DFT results

With r²SCAN+D4, we obtain for Nb2Te (space group P4/mmm) a net magnetic moment of 0.00 μB per atom.
With r²SCAN+rVV10, we obtain for TlPb₂BiTe₄ (space group Cmmm, No. 65) (remark: without LO-TO splitting) a highest zone-center phonon frequency of 110 cm⁻¹.